{"compound": "LaMn2Ni3 intermetallic", "space_group": "P6/mmm, No. 191", "method": "r²SCAN", "remark": "doubtful: it includes the strain energy of another functional's geometry", "formation energy [eV per atom]": -0.24}